Task: estimate the PET-OMat-S (machine-learned potential) result for Al2CuTi2 in No. 160.
Answer: VRH shear modulus G 23.64 GPa, aggregate Young's modulus Y (VRH) 65.68 GPa, second-order elastic constant C11 121.8 GPa, second-order elastic constant C12 94.68 GPa, second-order elastic constant C13 61.93 GPa and second-order elastic constant C33 216.7 GPa

Task: estimate the MACE-MPA-0 (machine-learned potential) result for ZrHfO4 in R-3m (on the lattice of ZrTiO4).
Answer: VRH shear modulus G 112.9 GPa, aggregate Young's modulus Y (VRH) 303.6 GPa, second-order elastic constant C11 470.1 GPa, second-order elastic constant C12 222.2 GPa, second-order elastic constant C13 284.0 GPa and second-order elastic constant C33 413.2 GPa

Q: What does GGA-PBE give for cubic perovskite PbSnO3 in Pm-3m?
A: The VRH shear modulus G is 81.28 GPa, the aggregate Young's modulus Y (VRH) is 206.2 GPa, the second-order elastic constant C11 is 264.6 GPa, the second-order elastic constant C12 is 90.49 GPa and the second-order elastic constant C44 is 77.65 GPa.

Q: What does GGA-PBE give for InGaAl2N4 in P-42m?
A: The VRH shear modulus G is 92.15 GPa, the aggregate Young's modulus Y (VRH) is 233.6 GPa, the second-order elastic constant C11 is 242.8 GPa, the second-order elastic constant C12 is 130.7 GPa and the second-order elastic constant C13 is 131.1 GPa.

Task: estimate the LAK result for zinc-blende CdS.
Answer: VRH shear modulus G 14.17 GPa, aggregate Young's modulus Y (VRH) 39.32 GPa, second-order elastic constant C11 68.56 GPa, second-order elastic constant C12 52.88 GPa and second-order elastic constant C44 21.05 GPa
In the lab, CdS (P63mc) shows a shear modulus of 15 GPa and a Young's modulus of 45 GPa.

Task: estimate the PET-MAD-S 1.6 (machine-learned potential) result for rutile-type WO2.
Answer: VRH shear modulus G 151.5 GPa, aggregate Young's modulus Y (VRH) 384.1 GPa, second-order elastic constant C11 420.1 GPa, second-order elastic constant C12 326.1 GPa, second-order elastic constant C13 127.0 GPa and second-order elastic constant C33 493.6 GPa

Task: estimate the PET-OMAD-S+D3(BJ) (machine-learned potential) result for ZnHgS2 in No. 156.
Answer: VRH shear modulus G 21.06 GPa, aggregate Young's modulus Y (VRH) 57.42 GPa, second-order elastic constant C11 92.40 GPa, second-order elastic constant C12 55.17 GPa, second-order elastic constant C13 52.29 GPa and second-order elastic constant C33 131.4 GPa

Q: What does PET-OMat-S (machine-learned potential) give for WTaSi2C4 in No. 156?
A: The VRH shear modulus G is 81.97 GPa, the aggregate Young's modulus Y (VRH) is 217.4 GPa, the second-order elastic constant C11 is 344.6 GPa, the second-order elastic constant C12 is 134.5 GPa, the second-order elastic constant C13 is 120.2 GPa and the second-order elastic constant C33 is 442.2 GPa.